- Yb2Ag3RuSi4 in C222: DFT (PBEsol) bulk modulus B0 111 GPa
- Cu2HgSiSTe3 in Cm: PET-OMat-S (machine-learned potential) Debye temperature derived from elastic moduli 214.3 K
- ZrHfRu2 in Fm-3m: DFT (PBEsol) electron-phonon resistivity at 300 K 6.7 uOhm cm
- TiCd2 in P4/nmm, tetragonal: DFT (PBEsol) electron-phonon resistivity at 300 K 20.4 uOhm cm